Computed values

1. am-Cu<sub>50</sub>Zr<sub>50</sub>, spin-restricted, neighbours counted up to 0.45 Å beyond the summed covalent radii: DFT (r2SCAN) (remark: a learned potential made the glass) mean number of Cu neighbours of Cu 3.75, mean number of Zr nearest neighbours per Cu atom 6.81, mean number of Cu nearest neighbours per Zr atom 6.81, mean number of Zr neighbours of Zr 7.71